Simulation summary

crystal & symmetry & system & functional & remark & result & experiment \\
\hline
MoSi2-type Au2Al & I4/mmm & - & HSE12 & - & volume 16.4 Å^3/atom & - \\
Sn$_{2}$PbSTe$_{2}$ & Cm & - & PBEsol & - & volume 29.1 Å^3/atom & - \\
MnTe & P42/mnm & - & MS-B86bl & not the ground state & net magnetization 2.50 μ_B/atom & - \\
BaCaGe$_{2}$O$_{6}$ & Fm$\bar{3}$m & - & HSE06 & - & calculated smallest valence-to-conduction band gap at the same k-point 1.814 eV; direction-averaged hole mass m$_{h}$ (harmonic mean) 0.931 m_e & - \\
rock-salt titanium mononitride & - & +2.4% (111) biaxial strain, out-of-plane dimension fixed & HISS & - & calculated band gap E$_{g}$ 0.00 eV & unstrained TiN (rock-salt (B1), Fm-3m): band gap = 0 eV (a metal, no gap) \\
SnGe$_{3}$ & P$\bar{4}$m2 & - & r²SCAN & - & cell length a 4.169 Å; lattice constant c 5.929 Å; density 5.423 g/cm3; average nearest-neighbour interatomic distance 2.529 Å; minimum first-shell distance around Sn 2.619 Å; longest Sn–X distance (X = first-shell neighbor) 2.619 Å & - \\
BaLa2SnO6 & R3 & +3% uniaxial strain along [0001], other dimensions held & HSE06 & - & calculated band gap E$_{g}$ 4.64 eV & - \\
TiRu5 & P-62m & - & PBEsol & - & density of states N(E) averaged over approximately E$_{F}$ ± 0.2 eV 1.216 states/eV per atom; direction-averaged ω$_{p}$ 4.763 eV; in-plane Drude plasma frequency 4.537 eV; Drude plasma energy ħω_p along the c axis 5.184 eV; direction-averaged resistivity scaling figure of merit (ρ$_{0λ}$) 7.147 10⁻¹⁶ Ω m²; ab-plane ρ × λ 8.163 10⁻¹⁶ Ω m² & - \\
SrAl$_{2}$Sb$_{2}$ & R$\bar{3}$m & - & r²SCAN & - & formation energy per atom -0.57 eV/atom & - \\
Ru2Ge3 & P-4c2 & +3% biaxial strain in the (001) plane & PET-OMat-S (machine-learned potential) & without LO-TO splitting & ω$_{max}$(Γ) 289 1/cm & - \\
RhPt$_{2}$Zn & Cmmm & -4.5% (001) biaxial strain & rev-vdW-DF2 & without LO-TO splitting & ω$_{max}$(Γ) 259 1/cm & - \\
Zr4PdHg & P4/mmm & - & BEEF-vdW & - & C$_{33}$ 113.4 GPa; C$_{44}$ 66.94 GPa; Poisson's ratio from the Hill-averaged bulk and shear moduli 0.348; longitudinal wave speed c$_{L}$ in a polycrystal 4.267 km s⁻¹; transverse elastic wave velocity in the polycrystal 2.059 km s⁻¹; Debye temperature from elastic wave velocities 247.2 K & - \\
MgLaAg$_{2}$Ga$_{2}$ & P$\bar{3}$m1 & - & PET-MAD-S 1.6 (machine-learned potential) & without LO-TO splitting & ω$_{max}$(Γ) 205 1/cm & - \\
YPdHgGe$_{2}$ & I$\bar{4}$m2 & - & PBEsol+SOC & doubtful: it includes the strain energy of another functional's geometry & formation energy per atom -0.53 eV/atom & - \\
PbB$_{2}$HfS$_{6}$ & R$\bar{3}$ & - & MS-B86bl & - & volume 22.5 Å^3/atom & - \\
RbTlPb2Cl6 & R3 & - & AM05 & - & formation energy per atom -1.26 eV/atom & - \\